Computed values

According to DFT (PBEsol), CoPdSi2 (P4/mmm) has a volume of 12.2 Å^3/atom.